Calculated properties

r2SCAN run on RhRu (P-3m1, No. 164) finished: interband contribution to ε_2 at 0.5 eV = 106, interband contribution to ε_2 at 0.75 eV = 89, interband contribution to ε_2 at 1 eV = 88, interband contribution to ε_2 at 1.25 eV = 60, interband contribution to ε_2 at 1.5 eV = 53, interband contribution to ε_2 at 2 eV = 50
r2SCAN run on ZnRuMnNb (F-43m, No. 216) finished: interband contribution to ε_2 at 0.5 eV = 39, interband contribution to ε_2 at 0.75 eV = 41, interband contribution to ε_2 at 1 eV = 45, interband contribution to ε_2 at 1.25 eV = 35, interband contribution to ε_2 at 1.5 eV = 24, interband contribution to ε_2 at 2 eV = 35
r2SCAN run on Yb2InGe2 (P4/mbm) finished: interband contribution to ε_2 at 3 eV = 14, interband contribution to ε_2 at 5 eV = 6.4
r2SCAN run on Hf4AlSi4 (C2/m) finished: interband contribution to ε_2 at 3 eV = 17, interband contribution to ε_2 at 5 eV = 14
r²SCAN+rVV10 run on VRuBi (P4/nmm) finished: interband contribution to ε_2 at 3 eV = 28, interband contribution to ε_2 at 5 eV = 11
r2SCAN run on Zn2Cu2Eu3P4 (P-3m1, No. 164) finished: interband contribution to ε_2 at 0.5 eV = 17, interband contribution to ε_2 at 0.75 eV = 11, interband contribution to ε_2 at 1 eV = 6.7, interband contribution to ε_2 at 1.25 eV = 3.1, interband contribution to ε_2 at 1.5 eV = 1.4, interband contribution to ε_2 at 2 eV = 5.9
r2SCAN run on ZnAg (Cmcm, No. 63) finished: interband contribution to ε_2 at 3 eV = 11, interband contribution to ε_2 at 5 eV = 3.2
r2SCAN run on TaHfLaN3 (P2_1/m, No. 11) finished: interband contribution to ε_2 at 0.5 eV = 30, interband contribution to ε_2 at 0.75 eV = 24, interband contribution to ε_2 at 1 eV = 14, interband contribution to ε_2 at 1.25 eV = 13, interband contribution to ε_2 at 1.5 eV = 14, interband contribution to ε_2 at 2 eV = 9.1
r2SCAN run on YZn11Ge (C2/m) finished: interband contribution to ε_2 at 0.5 eV = 81, interband contribution to ε_2 at 0.75 eV = 57, interband contribution to ε_2 at 1 eV = 56, interband contribution to ε_2 at 1.25 eV = 53, interband contribution to ε_2 at 1.5 eV = 44, interband contribution to ε_2 at 2 eV = 39
r2SCAN run on ZnLaGe (P-6m2, No. 187) finished: interband contribution to ε_2 at 3 eV = 15, interband contribution to ε_2 at 5 eV = 9.6
r2SCAN run on Mn5Si3-type Y5Si3 finished: interband contribution to ε_2 at 0.5 eV = 22, interband contribution to ε_2 at 0.75 eV = 19, interband contribution to ε_2 at 1 eV = 15, interband contribution to ε_2 at 1.25 eV = 17, interband contribution to ε_2 at 1.5 eV = 23, interband contribution to ε_2 at 2 eV = 16
r2SCAN run on BaNiIn3 (I4mm) finished: interband contribution to ε_2 at 0.5 eV = 42, interband contribution to ε_2 at 0.75 eV = 40, interband contribution to ε_2 at 1 eV = 29, interband contribution to ε_2 at 1.25 eV = 23, interband contribution to ε_2 at 1.5 eV = 20, interband contribution to ε_2 at 2 eV = 15
r2SCAN run on ordered MgZr0.5Ti0.5 (P4mm, No. 99) finished: interband contribution to ε_2 at 0.5 eV = 38, interband contribution to ε_2 at 0.75 eV = 48, interband contribution to ε_2 at 1 eV = 44, interband contribution to ε_2 at 1.25 eV = 41, interband contribution to ε_2 at 1.5 eV = 38, interband contribution to ε_2 at 2 eV = 28
r2SCAN run on Y6N3SeS2 (C2/m, No. 12) finished: interband contribution to ε_2 at 0.5 eV = 1.2, interband contribution to ε_2 at 0.75 eV = 3.9, interband contribution to ε_2 at 1 eV = 10, interband contribution to ε_2 at 1.25 eV = 5.0, interband contribution to ε_2 at 1.5 eV = 9.7, interband contribution to ε_2 at 2 eV = 3.9
r2SCAN run on Ag6RhF8 (R-3m) finished: interband contribution to ε_2 at 3 eV = 1.9, interband contribution to ε_2 at 5 eV = 2.6
r2SCAN run on Ag2RhLa (I4/mmm, No. 139) finished: interband contribution to ε_2 at 0.5 eV = 3.1, interband contribution to ε_2 at 0.75 eV = 12, interband contribution to ε_2 at 1 eV = 15, interband contribution to ε_2 at 1.25 eV = 18, interband contribution to ε_2 at 1.5 eV = 18, interband contribution to ε_2 at 2 eV = 18
r²SCAN+U run on AlMnO4 (I4_1md, No. 109) finished: interband contribution to ε_2 at 0.5 eV = 24, interband contribution to ε_2 at 0.75 eV = 8.2, interband contribution to ε_2 at 1 eV = 3.8, interband contribution to ε_2 at 1.25 eV = 2.4, interband contribution to ε_2 at 1.5 eV = 1.8, interband contribution to ε_2 at 2 eV = 2.2
r2SCAN run on Ag4Y5Ca (P4/mmm, No. 123) finished: interband contribution to ε_2 at 0.5 eV = 101, interband contribution to ε_2 at 0.75 eV = 44, interband contribution to ε_2 at 1 eV = 25, interband contribution to ε_2 at 1.25 eV = 17, interband contribution to ε_2 at 1.5 eV = 13, interband contribution to ε_2 at 2 eV = 6.8
r2SCAN run on CuFeHfSc (P4mm, No. 99) finished: interband contribution to ε_2 at 3 eV = 12, interband contribution to ε_2 at 5 eV = 9.0
r2SCAN run on Al5CoV (P4/mmm, No. 123) finished: interband contribution to ε_2 at 0.5 eV = 30, interband contribution to ε_2 at 0.75 eV = 32, interband contribution to ε_2 at 1 eV = 31, interband contribution to ε_2 at 1.25 eV = 29, interband contribution to ε_2 at 1.5 eV = 29, interband contribution to ε_2 at 2 eV = 19
r2SCAN run on Zr4C2O (C2/m, No. 12) finished: interband contribution to ε_2 at 0.5 eV = 24, interband contribution to ε_2 at 0.75 eV = 26, interband contribution to ε_2 at 1 eV = 20, interband contribution to ε_2 at 1.25 eV = 18, interband contribution to ε_2 at 1.5 eV = 21, interband contribution to ε_2 at 2 eV = 16
r2SCAN run on ScAu2Al (P63/mmc) finished: interband contribution to ε_2 at 0.5 eV = 7.8, interband contribution to ε_2 at 0.75 eV = 18, interband contribution to ε_2 at 1 eV = 47, interband contribution to ε_2 at 1.25 eV = 30, interband contribution to ε_2 at 1.5 eV = 20, interband contribution to ε_2 at 2 eV = 13
r2SCAN run on MoGeAs (C2/m) finished: interband contribution to ε_2 at 3 eV = 22, interband contribution to ε_2 at 5 eV = 17
r2SCAN run on CuSr3Ba (Pm-3m, No. 221) finished: interband contribution to ε_2 at 0.5 eV = 49, interband contribution to ε_2 at 0.75 eV = 45, interband contribution to ε_2 at 1 eV = 23, interband contribution to ε_2 at 1.25 eV = 14, interband contribution to ε_2 at 1.5 eV = 16, interband contribution to ε_2 at 2 eV = 8.5